Computed values

Formula  Symmetry  System  Method  Bader charge of P [e]  Shortest P-Co distance [Å]  Height of P above the outermost host atom [Å]
cobalt disilicide  #225  (111) cleavage through a layer of substitutional P on Si sites, fluorite prototype, 2.05 P/nm² or 1 per 4 primitive cells in the plane, uncharged cell, cleavage between planes with d = 1.53 Å, Si outermost on both fracture surfaces, P on the surface once the cleaved slab is relaxed  DFT-r2SCAN  -0.37  2.224  0.02